First-principles data

Within RPBE ΔSCF on r²SCAN+rVV10 geometries, a surface Mo atom (bonded to 2 O and 10 Mo, and to Ru of the adsorbate; 1.2 Å below the adsorbate-free surface's top heavy atom) beside reacted (benzene)(1,3-cyclohexadiene)ruthenium (split into C6H8Ru (on Mo and O) and C6H6 (with no bond to the surface)) on Mo(110) with half a monolayer of O adsorbed at three-fold hollows in a (2×1) pattern (surface coverage 0.89 nm⁻²) (remark: its lab check passed, but had no case like this; other products may be lower) is found to have a binding energy of the Mo 3d5/2 photoemission line (zero at the Fermi level, calibrated using one measured line) of 228.19 eV and a ΔE_B(Mo 3d5/2) relative to the substrate line of 0.29 eV.